| formula | space group | case | theory | remark | result |
|---|---|---|---|---|---|
| orthorhombic CdZnHg2STe3 | Amm2 | under biaxial strain of -0.8% in the (001) plane | r2SCAN | - | lowest optical phonon at the zone centre (negative if imaginary) 19.20 cm⁻¹ |
| MoO3-II | P21/m | +1.5% biaxial strain in the (001) plane | r2SCAN+rVV10 | - | longest distance from O to its first shell of neighbours 1.959 Å; strain normal to the (001) plane -2.008 % |
| tetragonal SrAl2Te4 | I422 | - | PBEsol | - | lowest optical phonon at the zone centre (negative if imaginary) 37.13 cm⁻¹; mean lattice thermal conductivity at 300 K 1.519 W/(m K); lattice thermal conductivity across the c axis at 300 K 0.954 W/(m K); lattice thermal conductivity along the c axis at 300 K 2.648 W/(m K); mean lattice thermal conductivity at 300 K with a single isotope of each element 1.533 W/(m K) |
| rhombohedral Zr6AlN | R-3 | - | r2SCAN | - | formation energy -0.60 eV per atom |
| orthorhombic InAl3N4 | Amm2 | -2.4% strain along [100], no Poisson relaxation | PET-OMat-S (machine-learned potential) | - | energy relative to the unstrained cell 7.257 meV/atom; uniaxial stress, positive in tension -8.289 GPa |
| tetragonal TiAg2 | P4/nmm | - | PBEsol+DMFT | - | largest lasting moment of a d shell in the paramagnet 0.080 μB; largest instantaneous moment of a d shell 1.671 μB; mass enhancement of the quasiparticles 1.115 |
| BaSrO4 | Cmmm | -1% biaxial strain in the (100) plane | RS-DDH | - | computed smallest direct gap 5.423 eV |
| trigonal InAlWO6 | P-31c | under biaxial strain of +1% in the (0001) plane | r2SCAN+D3(BJ)-ATM | - | lowest optical phonon at the zone centre (negative if imaginary) 105.4 cm⁻¹; mean electronic relative permittivity 4.635; long-wavelength refractive index (mean over directions) 2.153; birefringence (extraordinary less ordinary index) -0.124 |
| triclinic Hg2MnZnS2Se2 | P1 | (001) biaxial strain, ε∥ = +3%, ε⊥ = 0 | HSE06 | - | largest spin moment on one atom 4.500 μB |
| trigonal MgCd2S3 | P3m1 | - | LDA | - | hole mass (harmonic mean over directions) 0.373 m_e |
| tetragonal Fr2NaScBr2Cl4 | I4/mmm | - | AM05 | - | volume 32.0 Å³ per atom |
| orthorhombic TaWAs2 | Imm2 | - | PBEsol | - | volume 16.5 Å³ per atom |
| orthorhombic CoNiGeSi | Pmn2_1 | - | HSE06 | doubtful | density of states within about 0.2 eV of the Fermi level 0.166 states/eV per atom |
| Sc3AlN4 | I4/mmm | -0.5% biaxial strain in the (001) plane | HSE06 | - | strain normal to the (001) plane 0.318 % |
| hexagonal CSi3 | P-6m2 | under biaxial strain of +1.5% in the (0001) plane | MEAM (force field) | - | energy relative to the unstrained cell 8.851 meV/atom; mean in-plane stress, positive in tension 6.110 GPa |
| hexagonal rhodium monoboride (RhB) | P6_3/mmc | - | r2SCAN | - | volume 10.1 Å³ per atom |
| AlRhF6 | R-3 | - | r2SCAN0 | - | volume 11.0 Å³ per atom |
| CoAgSn4 | P4/mmm | - | r2SCAN | - | density of states within about 0.2 eV of the Fermi level 0.488 states/eV per atom |
| hexagonal HfPt2Ga | P6_3/mmc | - | SCAN | - | density of states within about 0.2 eV of the Fermi level 0.367 states/eV per atom |
| SnGeO4 | I-4m2 | +2% biaxial strain in the (001) plane | r2SCAN | - | energy relative to the unstrained cell 7.424 meV/atom; mean in-plane stress, positive in tension 5.110 GPa |
| orthorhombic PtNO2F6 | Cmmm | - | r2SCAN | - | density of states within about 0.2 eV of the Fermi level 0.518 states/eV per atom; spin polarisation near the Fermi level -93.27 %; largest spin moment on one atom 0.428 μB |
| orthorhombic Al3GaC2O2 | Fmm2 | +1.6% strain applied along the [010] axis | PBEsol | doubtful | static dielectric constant 13.1 |
| cubic CsRbV2N4 | F-43m | - | rev-vdW-DF2 | - | computed band gap 0.53 eV |
| tetragonal LiAgMoO4 | I-4 | - | PBEsol | - | volume 15.4 Å³ per atom |
| cubic Cd6Si2N | Fm-3m | - | r2SCAN | - | volume 19.3 Å³ per atom |
| orthorhombic scandium monogermanide (ScGe) | Cmcm | under biaxial strain of +0.8% in the (001) plane | PBEsol | - | lowest optical phonon at the zone centre (negative if imaginary) 111.2 cm⁻¹ |
| tetragonal AlBAs2 | P-4m2 | under biaxial strain of -0.75% in the (001) plane | HSE06 | - | lowest optical phonon at the zone centre (negative if imaginary) 80.55 cm⁻¹ |
| trigonal Be2CdZn3Te6 | P3m1 | - | HSE06 | - | computed smallest direct gap 2.201 eV |
| rhombohedral Sc2BiAs | R-3m | - | r2SCAN | - | formation energy -1.21 eV per atom |
| tetragonal SrPbS2 | P4/mmm | - | PBEsol | doubtful | energy of mixing from PbS and SrS in the Fm-3m structure -15.06 meV/atom |
| trigonal Si6GeC5 | P31m | - | HSE06 | - | lowest optical phonon at the zone centre (negative if imaginary) 189.4 cm⁻¹ |
| Ti3VAl2N2 | P3m1 | - | OFR2 | - | formation energy -1.21 eV per atom |